Computed values

formula & symmetry & method & result \\
\hline
BaBi$_6$O$_4$(PO$_4$)$_4$ & P$\bar{1}$ & r2SCAN + SOC & energy separation of the spin-split valence bands 0.00 meV; spin-splitting parameter α of the valence band 0.00 eV Å; energy separation of the spin-split conduction bands 0.00 meV; CB spin-splitting coefficient α 0.00 eV Å \\
K$_4$BaF$_6$ & R$\bar{3}$c & r2SCAN + SOC & energy separation of the spin-split valence bands 0.00 meV; spin-splitting parameter α of the valence band 0.00 eV Å; energy separation of the spin-split conduction bands 0.00 meV; CB spin-splitting coefficient α 0.00 eV Å \\
CsK2Sr2Cl7 & C2/m & r2SCAN + SOC & energy separation of the spin-split valence bands 0.00 meV; spin-splitting parameter α of the valence band 0.00 eV Å; energy separation of the spin-split conduction bands 0.00 meV; CB spin-splitting coefficient α 0.00 eV Å \\
KCaBO$_3$ & C2/m & r2SCAN + SOC & energy separation of the spin-split valence bands 0.00 meV; spin-splitting parameter α of the valence band 0.00 eV Å; energy separation of the spin-split conduction bands 0.00 meV; CB spin-splitting coefficient α 0.00 eV Å \\
MoSe$_4$Br & P$\bar{1}$ & r2SCAN + SOC & energy separation of the spin-split valence bands 0.00 meV; spin-splitting parameter α of the valence band 0.00 eV Å; energy separation of the spin-split conduction bands 0.00 meV; CB spin-splitting coefficient α 0.00 eV Å \\
Cs$_3$Mg$_2$Cl$_7$ & I4/mmm & r2SCAN + SOC & energy separation of the spin-split valence bands 0.00 meV; spin-splitting parameter α of the valence band 0.00 eV Å; energy separation of the spin-split conduction bands 0.00 meV; CB spin-splitting coefficient α 0.00 eV Å \\
RbPaGeO$_5$ & C2/c & r2SCAN + SOC & energy separation of the spin-split valence bands 0.00 meV; spin-splitting parameter α of the valence band 0.00 eV Å; energy separation of the spin-split conduction bands 0.00 meV; CB spin-splitting coefficient α 0.00 eV Å \\
Zn$_2$BeWN$_4$ & Pmn2$_1$ & r2SCAN + SOC & energy separation of the spin-split valence bands 3 meV; energy separation of the spin-split conduction bands 0.00 meV \\
Ag$_9$AlS$_6$ & P1 & r2SCAN + SOC & energy separation of the spin-split valence bands 33 meV; energy separation of the spin-split conduction bands 0.00 meV; CB spin-splitting coefficient α 0.13 eV Å \\
C17H13Cl2NO4 & P-1 & r2SCAN + SOC & energy separation of the spin-split valence bands 0.00 meV; spin-splitting parameter α of the valence band 0.00 eV Å; energy separation of the spin-split conduction bands 0.00 meV; CB spin-splitting coefficient α 0.00 eV Å \\
Tl$_2$PbCl$_2$F$_2$ & I4/mmm & r2SCAN + SOC & energy separation of the spin-split valence bands 0.00 meV; spin-splitting parameter α of the valence band 0.00 eV Å; energy separation of the spin-split conduction bands 0.00 meV; CB spin-splitting coefficient α 0.00 eV Å \\
CsCeAgS3 & Cmcm & r2SCAN + SOC & energy separation of the spin-split valence bands 0.00 meV; spin-splitting parameter α of the valence band 0.00 eV Å; energy separation of the spin-split conduction bands 0.00 meV; CB spin-splitting coefficient α 0.00 eV Å \\